[r2SCAN+U] MgNiTi(PO₄)₃ (R3c): on-site magnetic moment m_Ni = 1.36 Bohr magnetons
[r²SCAN] Cr₄ZnGaC₂ (P6̄m2): on-site magnetic moment m_Zn = -0.04 Bohr magnetons, on-site magnetic moment m_Ga = 0.09 Bohr magnetons
[r2SCAN+U] K2NaV3F12 (R-3): on-site magnetic moment m_V = 1.51 Bohr magnetons
[r²SCAN] Ba₃LaCd₄ (P4/mmm): on-site magnetic moment m_La = 0.12 Bohr magnetons
[r²SCAN] Zr₂Ni₂Rh₄B (I4/mmm): on-site magnetic moment m_Ni = 0.15 Bohr magnetons, on-site magnetic moment m_Rh = 0.05 Bohr magnetons
[r2SCAN+U] Ag2NiF5 (Pbam): on-site magnetic moment m_Ag = 0.32 Bohr magnetons, on-site magnetic moment m_Ni = 1.76 Bohr magnetons
[r2SCAN+U] CoMnSc₂O₆ (P2₁/c): on-site magnetic moment m_Co = 2.54 Bohr magnetons, on-site magnetic moment m_Mn = 2.67 Bohr magnetons
[r2SCAN+rVV10] Fe₂TaTe₃ (P2₁/m): on-site magnetic moment m_Ta = -0.40 Bohr magnetons
[r2SCAN+U] BaIn₂CrF₈ (P1̄): on-site magnetic moment m_Cr = 3.04 Bohr magnetons
[r²SCAN] Ni₅Pd₄Pt (P4/mmm): on-site magnetic moment m_Pt = 0.39 Bohr magnetons
[r2SCAN+U] Ca₂PtPuO₆ (C2/m): on-site magnetic moment m_Pt = -0.12 Bohr magnetons, on-site magnetic moment m_Pu = 2.16 Bohr magnetons
[r2SCAN+U] Ba₃UZr₂O₉ (P3̄m1): on-site magnetic moment m_U = 1.63 Bohr magnetons